Ca7 Cu1 O12 Pt2 (space group C2), neutral O monovacancy, O-rich chemical potential, lattice site 4c, frac. coords. [0.21, 0.8, 0.46] by r²SCAN => unrelaxed formation energy 3.72 eV, change of net moment 0.0 μB
Ag2HgGeS4 (space group I-42m), neutral S vacancy, S-rich by r²SCAN => unrelaxed formation energy 2.57 eV, change of net moment 0.0 μB
Sr2Co2O5 (space group Ima2), neutral Sr vacancy, Sr-rich by r2SCAN+U => unrelaxed formation energy 9.19 eV
Eu5Zr3S12 (space group P-62m), neutral S vacancy, site 3f at 0.53 0 0, S-rich by r²SCAN => unrelaxed formation energy 3.16 eV, change of net moment 2 μB
Bi1 C2 P1 Zr4 (space group P-6m2), neutral C monovacancy, under carbon-rich conditions by r²SCAN => unrelaxed formation energy 3.11 eV, change of net moment 0.0 μB
Zr3TiN4 (space group R-3m), neutral Zr vacancy, site 3a at 0 0 0, Zr-rich by r²SCAN => unrelaxed formation energy 3.35 eV, change of net moment 0.0 μB
Al20 Cr2 La1 (space group Fd-3m), neutral Al monovacancy, Al-rich chemical potential, lattice site 16c, frac. coords. [0, 0, 0] by r²SCAN => unrelaxed formation energy 0.36 eV, change of net moment -0.5 μB
breyite (CaSiO3), neutral Si monovacancy, 2i site at (0.27, 0.77, 0.98), Si-rich conditions by r²SCAN => unrelaxed formation energy 15.64 eV, change of net moment 2 μB